Simulation summary

As2 Ge1 Zn1 (P-4m2, #115); r2SCAN; Drude plasma energy ħΩ_p: 0.61 eV; Fermi velocity v_F (rms): 3.63 ×10⁵ m/s; product of electrical resistivity ρ and carrier mean free path λ: 535 ×10⁻¹⁶ Ω m²; min. plasma freq.: 0.57 eV; largest principal value of ω_p: 0.63 eV; ρ_0λ along the best axis: 529 ×10⁻¹⁶ Ω m²